## Al$_{3}$PAs$_{2}$ in P6$_{3}$mc, #186, selenium dopant on an arsenic site (site 1 of 2), 1 in 16
DFT-HSE06 results
computed widest DOS gap near the Fermi level E$_{F}$: 1.855 eV
computed occupied-unoccupied gap: 0.000 eV

## Sc$_{6}$Y$_{2}$O in Fm-3m, #225
DFT (LDA) results
density of electronic states g(E) within roughly 0.4 eV on either side of the Fermi level: 1.485 states/eV per atom

## (11-20) SnAu$_{2}$Sb surface in R-3m, #166, 14.2 Å film
DFT-PBEsol results
density of electronic states g(E) within roughly 0.2 eV on either side of the Fermi level: 0.495 states/eV per atom

## HfZrSn in P4/nmm
DFT (LDA) results
density of electronic states g(E) within roughly 0.2 eV on either side of the Fermi level: 0.757 states/eV per atom

## Nb$_{4}$TiTaGe$_{4}$ in P4/m, #83
PET-OMAD-S (machine-learned potential) results
enthalpy of formation: -0.5 eV per atom

## GaPd$_{3}$Ca$_{2}$ in R-3m, #166, neutral gallium on the palladium site, 24-atom cell
DFT-r2SCAN results
average outward displacement of the defect's nearest neighbors: 0.006 angstrom
displacement d$_{max}$ of the most displaced host atom: 0.115 angstrom

## Ag$_{12}$Ba in C2/m, #12, neutral missing silver atom (site 1 of 3), 26-atom cell, Ba-rich
DFT-PBEsol results
E$_{f}$: 0.9 eV

## Pt$_{4}$TiS$_{3}$Se$_{7}$ in P3m1, #156, phosphorus dopant on a sulfur site (site 1 of 3), 1 in 9
rev-vdW-DF2 results
density of electronic states g(E) within roughly 0.4 eV on either side of the Fermi level: 0.243 states/eV per atom

## (100) CoTi$_{2}$ surface in I4/mcm, #140, 11.6 Å film
SCAN+rVV10 results
remark: doubtful: it includes the strain energy of another functional's geometry
surface energy γ: 2.6 J m-2

## Be$_{2}$Ge$_{2}$P$_{3}$As in C2, #5, boron dopant on a beryllium site, 1 in 8
DFT-r2SCAN results
remark: doubtful
substitutional energy: 1.6 eV

## KCdBiCl6 in P312, (11-20) surface, 3.5 Å film
HSE12s results
computed minimum direct band gap: 3.908 eV

## (100) CrP$_{2}$ surface in C2/m, #12, 7.1 Å film
PET-OMat-S (machine-learned potential) results
surface energy γ: 1.3 J m-2